DFT results

hydroxylated (-111) face of monoclinic-phase ZrO₂ bearing 4.5 bridging OH groups per square nanometer, surface Zr atom (bonded to 6 O, and to Cl of the adsorbate; 1.5 Å below the adsorbate-free surface's top heavy atom) beside intact adsorbed MoO2Cl2, coverage 0.75 per nm² by r2SCAN+rVV10 (remark: a bond of the surface opens) → shortest bond length Zr-O 2.03 Å, longest bond length Zr-O 2.34 Å, bond length Zr-Cl (to the adsorbate) 2.89 Å